{"compound": "adsorbed WOCl₄ on clean anatase-TiO₂(101)", "system": "non-dissociative adsorption, θ = 0.86 nm⁻²", "method": "r²SCAN+rVV10", "remark": "partly dissociated, with a bond stretched by over 18%; at best metastable, as a reacted form is lower in r2SCAN+rVV10", "adsorbate charge state from Bader charge analysis (net charge, electron gain negative) [e]": -0.15, "vacuum energy level shift on adsorption [eV]": 0.60}
{"compound": "clean C54-TiSi₂(001)", "system": "S atom (in F3S; bonded to 3 F, and to Si of the surface) of reacted SF6 (split into F3S (on Si) and 3 × F (on Ti)), surface concentration Γ = 0.64 nm⁻²", "method": "r²SCAN on r²SCAN+rVV10 geometries", "remark": "the thin slab distorts; the surface is metastable, as it has a lower form; other products may be lower", "net Bader charge of the sulfur atom in the ground state [e]": 1.79, "final-state partial charge on S from Bader analysis, including the charge of the core hole [e]": 1.23, "change in adsorbate Bader electron population from the ground state to the core-hole state (overestimates electron transfer)": 1.04}
{"compound": "gas-phase reaction SiH3(NiPr2) → SiH2 + HNiPr2", "method": "ωB97M-V//PBE0-D3(BJ)", "remark": "not checked against measurements", "ΔrH(298 K) [kJ mol⁻¹]": 259.4, "Gibbs free energy change of the reaction at 298 K and 1 bar [kJ mol⁻¹]": 211, "Gibbs free energy change of the reaction at 500 K and 1 bar [kJ mol⁻¹]": 178, "Gibbs free energy change of the reaction at 700 K and 1 bar [kJ mol⁻¹]": 145}
{"compound": "gas-phase dissociation SnMe3(OSiH3)⁺ → SnMe2(OSiH3)⁺ + CH3", "method": "ωB97M-V//ωB97X-D3(BJ)", "remark": "not checked against measurements", "energy change on dissociation at 0 K [eV]": 0.71}
{"compound": "free-standing α-Ga₂O₃ in the corundum structure (R3̄c, (112̄0) slab, thickness = 3 cation layers)", "system": "indices in the a, b, c = 5.0, 5.0, 13.4 Å setting, adsorbate-free", "method": "LDA on r²SCAN+rVV10 geometries", "remark": "not checked against measurements; it may have no barrier to the lower form; only metastable", "surface energy γ (mean of both faces) [J/m^2]": 1.78, "energy relative to the bulk β (C2/m) phase [meV per cation]": 710.1, "vacuum-level difference ΔE_vac between the two sides (absolute value) [eV]": 0.00}
{"compound": "bare (110) face of molybdenum", "system": "full inhibitor layer of octylphosphonic acid (bound by OctPO3H2 → PC8H18O3* + ½ H2), 5.9 molecules per nm² in a 1.54 nm² surface cell", "method": "RPBE//r²SCAN+rVV10", "remark": "r2SCAN+rVV10 missed its lab check on layers' densities and losses", "layer-averaged reaction energy per molecule [eV]": 0.08, "adsorption reaction energy of the weakest-bound molecule in the layer (negative = exothermic) [eV]": 3.53}
{"compound": "Σ5 (210)[001] symmetric tilt GB in CsCl-type NiAl with P on Ni sites", "system": "number of solute atoms per unit GB area = 1.36 nm⁻²", "method": "RPBE", "remark": "not checked against measurements", "segregation energy at the most favorable site relative to the corresponding bulk NiAl site, negative if segregating [eV]": -1.26}
{"compound": "nitrogen-on-oxygen substitutional defect in amorphous indium-gallium-zinc oxide (In:Ga:Zn molar ratio of 3:2:1)", "system": "O site originally coordinated by two Ga at 1.98 and 2.11 Å and two In at 2.12 and 2.19 Å", "method": "HISS", "remark": "a learned potential made the glass; not checked against measurements, and a related check on crystals missed; one site in one model", "energy of reaction of ½N₂ with the oxygen vacancy of charge 0 to give a filled site of charge -1 (Fermi level at the bottom of the conduction band, negative if energetically favourable) [eV]": -0.15, "energy of reaction of ½N₂ with the oxygen vacancy of charge +2 to give a filled site of charge -1 (Fermi level at the bottom of the conduction band, negative if energetically favourable) [eV]": -0.78}
{"compound": "mono-H-terminated Si(110), one H per top-layer Si", "system": "etch step (*Si)(*SiH)SiF2 + H2O(g) → (*Si)SiF2(OH) + *SiH2 (H2O breaking the Si-Si chain bond; once the site has reacted with 1 HF), cell area 1.25 nm²", "method": "rev-vdW-DF2//r²SCAN+rVV10", "remark": "r2SCAN+rVV10 missed its lab check on barriers", "energy barrier from the adsorbed state [eV]": 1.23, "transition-state energy relative to the separated reactants [eV]": 1.03, "reverse activation energy [eV]": 1.10}
{"compound": "the reaction 8/3 MoSi2(s) + Mo(CO)6(g) → 3 SiO2(s) + 11/3 MoC(s) + 7/3 SiC(s)", "method": "rev-vdW-DF2", "remark": "this method missed its lab check, putting depositions too far uphill", "ΔEel for the reaction [eV]": -16.04, "free energy change of the reaction at 200 °C, 1 bar of each gas [eV]": -13.98, "free energy change of the reaction at 300 °C, 1 bar of each gas [eV]": -13.54, "free energy change of the reaction at 400 °C, 1 bar of each gas [eV]": -13.11}
{"compound": "AlN(0001) with 0.75 ML NH₂ + 0.25 ML NH₃ on the surface Al atoms", "system": "reaction Ru(cymene)(chd) → Ru(cymene)* + chd (Ru(cymene)(chd) = (1,3-cyclohexadiene)(p-cymene)ruthenium), surface cell area 1.00 nm², p = 10 Pa", "method": "transition-state theory on optB88-vdW//r²SCAN+rVV10", "remark": "r2SCAN+rVV10 missed its lab check on sticking probabilities; a lower path may exist; an upper limit; crowded by its periodic images; from a constrained structure, not a true saddle; the polar slab has an unscreened field; with estimated vibrations", "log10 of the net rate per site in s⁻¹ at 150 °C, for this reaction in the absence of competing ones": -21.8, "log10 of the net rate per site in s⁻¹ at 250 °C, for this reaction in the absence of competing ones": -18.1, "log10 of the net rate per site in s⁻¹ at 350 °C, for this reaction in the absence of competing ones": -15.5, "log10 of the net rate per site in s⁻¹ at 450 °C, for this reaction in the absence of competing ones": -13.6}
{"compound": "Ru-doped Σ3 (111)[11̄0] symmetric tilt grain boundary of fcc Rh", "system": "areal solute density 1/0.75 nm⁻²", "method": "RPBE", "remark": "the same calculation in r2SCAN missed its lab check", "lowest segregation energy, referenced to a substitutional site in bulk Rh (negative values favour segregation) [eV]": -0.02}
{"compound": "4-layer stack of InSe in AbbA CaaC AbbA BccB stacking", "system": "bottom-up stacking notation, uppercase anions", "method": "HSE06 on r²SCAN+rVV10 geometries", "remark": "not checked against measurements", "computed band gap [eV]": 1.51}
{"compound": "the Σ13 (320)[001] symmetric tilt grain boundary in fcc Au", "method": "r2SCAN", "remark": "not checked against measurements", "work of separation (W_sep) [J/m^2]": 1.88}
{"compound": "OH-covered wurtzite CoO(0001) (5.7 bridging OH/nm²) as a model for the native oxide on Co", "system": "reaction Hacac → acac* + H* (by O-H scission; Hacac = acetylacetone (enol)), supercell area of 1.40 nm²", "method": "HSE06-D3(BJ)//r²SCAN+rVV10", "remark": "r2SCAN+rVV10 missed its lab check on barriers; a higher saddle may lie on the way; the saddle may be that of another motion", "transition-state energy relative to the separated reactants [eV]": -1.42, "largest barrier from a minimum on the path itself [eV]": 0.03}
{"compound": "the aqueous oxidation of the Ga-As bond of Ga(OH)2(H2O)-AsH2 (a cluster model of GaAs) by H2O2", "system": "4 further explicit waters, etchant at 1 mol/L, multistep oxidation", "method": "PBE0-D3(BJ)/SMD//B3LYP-D4", "remark": "this method missed its lab check; the metal has fewer neighbors than in many solids, so may react far more easily than its film; the metal may hold too few waters; ωB97M-V's barriers on metals are below measured ones", "largest free energy barrier at 25 °C measured from the reactants or any preceding minimum [kJ mol⁻¹]": 90.1, "log₁₀(k_TST/s⁻¹) per bond (25 °C, [etchant] = 1 M)": -3.0}